Computed values

## gas-phase reaction Co(triaz)3 → Co(triaz)2 + triaz, triaz: 1,3-diisopropyltriazenido
a collision-limit estimate on ωB97M-V//PBE0-D3(BJ) results
remark: not checked against measurements; the functionals disagree widely; a ground state's spin is unsure
log10 of an upper bound on the high-pressure rate constant in s⁻¹ (200 °C): 4.2
log10 of an upper bound on the high-pressure rate constant in s⁻¹ (300 °C): 7.9
log10 of an upper bound on the high-pressure rate constant in s⁻¹ (400 °C): 10.5

## La2Rh3Si5 (Ibam), r²SCAN geometry, c < a < b setting
LAK + Boltzmann transport with a constant relaxation time results
remark: the same calculation in r2SCAN missed its lab check on Hall coefficients for a constant mean free path
ordinary weak-field Hall coefficient at 295 K (negative if electron-like) (field along a): -0.817 ×10⁻¹⁰ m³/C
ordinary weak-field Hall coefficient at 295 K (negative if electron-like) (field along b): -3.44 ×10⁻¹⁰ m³/C
ordinary weak-field Hall coefficient at 295 K (negative if electron-like) (field along c): -0.436 ×10⁻¹⁰ m³/C
ordinary weak-field Hall coefficient at 295 K (negative if electron-like) (averaged over directions): -1.56 ×10⁻¹⁰ m³/C

## N substituting for O in a stack of amorphous Al2O3 sandwiched between TaN(001) electrodes, distance to the outermost electrode plane 2.1 Å, interface 1, neighbours: 2 Al, 1 Ta, sheet density 8.0×10¹³ cm⁻²
DFT-PBEsol results
remark: one site in one model; not checked against measurements
formation energy at the electrode's Fermi level (against N2 molecules and O2 molecules): 2.66 eV

## clean Mo(110), reaction [C5H7O2]* + Ru(tmm)(CO)3 → [C5H7O2]Ru(tmm)(CO)2* + CO (Ru(tmm)(CO)3 = tricarbonyl(trimethylenemethane)ruthenium) at a full inhibitor layer of acetylacetone (enol) (bound by Hacac → C5H7O2* + ½ H2; 3.3 per nm²), less one molecule per cell,, A = 1.54 nm² per cell
optB88-vdW//r2SCAN+rVV10 results
remark: not checked against measurements; from a constrained structure, not a true saddle; the constraint may raise the top
transition-state energy (relative to the separated reactants): 0.79 eV
activation barrier (from the adsorbed state): 1.44 eV

## HfO2:Y (Pca2₁, 6.25% cation-site substitution, 1.56% of O sites vacant for charge balance), (001)-oriented film at +2% biaxial strain, single Hf30Y2O63 special quasirandom structure
DFT-r2SCAN results
remark: not checked against measurements
lattice constant a: 5.366 Å
lattice constant b: 5.147 Å
lattice constant c: 5.034 Å

## the aqueous oxidation of the Ge-Ge bond of Ge(GeH3)(OH)2-GeH3 (a cluster model of germanium) by Cl2, 3 further explicit waters, etchant at 1 mol/L, one-step oxidation
r2SCAN-D4/SMD//B3LYP-D4 results
remark: this method missed its lab check
Gibbs energy of the reactant complex relative to the separated reactants (25 °C): 13.1 kJ/mol
Gibbs energy of the transition state relative to the separated reactants (2 Ge-Cl bonds form, Ge-Ge breaks and Cl-Cl breaks, 25 °C): 46.1 kJ/mol
Gibbs energy of the product complex relative to the separated reactants (25 °C): -290.7 kJ/mol

## Ir(111)-(2×2) with 0.25 ML of O in fcc sites, surface Ir atom (bonded to 9 Ir, and to O of the adsorbate; 1.2 Å below the adsorbate-free surface's top heavy atom) beside intact adsorbed H2O, surface coverage 0.98 nm⁻²
r2SCAN+rVV10 results
shortest bond length Ir-Ir: 2.69 Å
longest bond length Ir-Ir: 2.73 Å
bond length Ir-O (to the adsorbate): 2.23 Å

## Al(C2H5)2Cl adsorbed at the Al-terminated γ-TiAl(110) surface
rev-vdW-DF2 results
remark: some starts fell apart, so it may be short-lived
Al-Cl bond length within the adsorbate: 2.41 Å

## bond scission of adsorbed CH2OH that gives HCHO* and H* on tungsten (110)
optB88-vdW//rev-vdW-DF2 results
remark: not checked against measurements
reaction energy (each species adsorbed separately): -1.23 eV

## non-crystalline SiO2 with 4.1 surface OH groups per square nanometer, Mo(CO)6 adsorbed on a full inhibitor layer of 1,2,4-triazole (bound by triazole + OH* → C2H2N3* + H2O; 3.4 per nm²), A = 1.45 nm² per cell
transition-state theory on rev-vdW-DF2//r2SCAN+rVV10 results
remark: not checked against measurements; one patch of a glass that a learned potential made; the slab has a lower form; with estimated vibrations
Arrhenius activation energy of molecular desorption (250 °C): 0.38 eV
log10 of the rate constant of molecular desorption in s⁻¹ (150 °C): 11.9
log10 of the rate constant of molecular desorption in s⁻¹ (250 °C): 12.8

## C (Fd-3m), Cl on C's site
DFT-r2SCAN results
distance from the Cl atom to its nearest neighbour, C (charge +2): 1.74 Å
displacement of the Cl atom from the lattice site (charge +2): 0.15 Å
distance from the Cl atom to its nearest neighbour, C (charge +1): 1.74 Å
displacement of the Cl atom from the lattice site (charge +1): 0.31 Å
distance from the Cl atom to its nearest neighbour, C (charge 0): 1.73 Å
displacement of the Cl atom from the lattice site (charge 0): 0.33 Å

## H/Si(100)-(2×1) (1 ML, one H per dimer atom), C atom (in C5H13O2Si; bonded to 2 H, C and Si) of the adsorbed product of the step Si-H* + Si(nPr)(OMe)3 → Si-Si(nPr)(OMe)2* + MeOH, surface coverage 0.85 nm⁻²
r2SCAN ΔSCF on r2SCAN+rVV10 geometries results
remark: not checked against measurements; the product may have lower forms
core-level C 1s binding-energy shift (relative to C bonded to 2 H, C and Si in gaseous Si(nPr)(OMe)3): -0.94 eV
initial-state part of the C 1s shift (relative to C bonded to 2 H, C and Si in gaseous Si(nPr)(OMe)3): 0.49 eV
final-state (screening) part of the C 1s shift (relative to C bonded to 2 H, C and Si in gaseous Si(nPr)(OMe)3): -1.43 eV

## Al3Sc (Pm-3m), random vacancies on the Al sublattice, c = 12.0/100 per lattice site, or 16% relative to Al sites only
DFT-PBEsol results
density: 2.82 g/cm³
volume change from the perfect crystal with as many sites (uncertain by 0.5 points or more): -2.0 %

## the gas-phase ion-pair formation e⁻ + InMe(AsH3) → InMe⁻ + AsH3⁺ + e⁻
PBE0-D3(BJ)//ωB97X-D3(BJ) results
remark: not checked against measurements
thermochemical threshold energy at 0 K: 9.62 eV

## gas-phase dissociative electron attachment e⁻ + GaMe2(NCO) → GaMe(NCO)⁻ + CH3
CCSD(T)//ωB97X-D3(BJ) results
remark: not checked against measurements
thermochemical threshold energy at 0 K: 1.23 eV

## amorphous In-Ga-Zn-O (In:Ga:Zn = 1:2:1), Zn atom (neighbours O at 1.86, 1.87 and 1.94 Å; nearest metal Zn at 2.78 Å; 2.64 Å from the defect) at interstitial H (charge 0; as H on metal; nearest metals Zn at 1.7 Å, Zn at 2.6 Å, Ga at 2.9 Å, Ga at 3.2 Å and Zn at 3.3 Å)
LAK on r2SCAN geometries results
remark: a learned potential made the glass; the structure isn't a minimum in HSE06; the isotropic part lacks core polarization; this form is never the stable one in HSE06
isotropic ⁶⁷Zn hyperfine coupling: -19.7 MHz
principal ⁶⁷Zn hyperfine value (smallest in size): -19.2 MHz
principal ⁶⁷Zn hyperfine value (middle in size): -19.4 MHz
principal ⁶⁷Zn hyperfine value (largest in size): -20.5 MHz